| crystal | symmetry | case | lab value | theory | work function [eV] |
|---|---|---|---|---|---|
| tetragonal ThCo2Sn2(100) surface | P4/nmm, #129 | 8.8 Å film | - | GGA-PBEsol | 4.2 |
| orthorhombic AuCuSn8(010) surface | C222, #21 | 17.6 Å film | - | GGA-PBE | 4.0 |
| orthorhombic PtGe2 (platinum digermanide) | Pnnm, #58 | (100)-oriented surface, 14.6 Å film | - | GGA-PBE | 4.7 |
| CaF2-type nickel disilicide(110) surface | - | 9.5 Å film | NiSi2 (Fm-3m): work function 5.03 eV | GGA-PBE | 4.7 |